Calculated properties

1. Y3InO [Pm-3m, no. 221]: r2SCAN bulk elastic modulus 87 GPa
2. K2Ca4USi4O16 [P-1, no. 2]: r2SCAN bulk elastic modulus 76 GPa
3. HfW2N [P4/nmm, no. 129]: r2SCAN bulk elastic modulus 291 GPa
4. MnIr2 [Cmcm, no. 63]: r2SCAN bulk elastic modulus 243 GPa
5. YB [R-3m]: r²SCAN+D4 bulk elastic modulus 84 GPa
6. AgTe5 [Cmcm, no. 63]: r²SCAN+rVV10 bulk elastic modulus 52 GPa
7. TiV3C [Pnma]: r2SCAN bulk elastic modulus 202 GPa
8. Cs2Ni(NO3)4 [P-1, no. 2]: r²SCAN+rVV10 bulk elastic modulus 20 GPa
9. HfRhGe2 [Pbam, no. 55]: r2SCAN bulk elastic modulus 166 GPa
10. Cu2PS4 [I-42m]: r2SCAN bulk elastic modulus 49 GPa
11. CuRuO4 [P21/c]: r2SCAN bulk elastic modulus 194 GPa
12. ZnBe4Te5 [I-4, no. 82]: r²SCAN+rVV10 bulk elastic modulus 59 GPa
13. Zr15ReO32 [P1]: r2SCAN bulk elastic modulus 227 GPa
14. Ag2P2O7 [C2/m, no. 12]: r2SCAN bulk elastic modulus 86 GPa
15. Cu2Pd3Se4 [P21/c]: PBEsol bulk elastic modulus 94 GPa
16. chalcopyrite MgSnAs2 [I-42d]: r2SCAN bulk elastic modulus 53 GPa
17. SrMg9Ga3 [C2/m, no. 12]: r2SCAN bulk elastic modulus 43 GPa
18. Sr12CaAu7 [R-3, no. 148]: r2SCAN bulk elastic modulus 21 GPa
19. BiIn2Se4I [Pnma]: r²SCAN+rVV10 bulk elastic modulus 23 GPa
20. NdNi6Ge4 [P-6m2, no. 187]: LDA bulk elastic modulus 179 GPa
21. La3HfO [Pm-3m, no. 221]: r²SCAN+rVV10 bulk elastic modulus 69 GPa
22. Cu9Ag [Pmmm, no. 47]: r2SCAN bulk elastic modulus 153 GPa
23. Mn2ZnN [Cmcm, no. 63]: r2SCAN bulk elastic modulus 102 GPa
24. K2CdTe2 [Ibam, no. 72]: r²SCAN+rVV10 bulk elastic modulus 19 GPa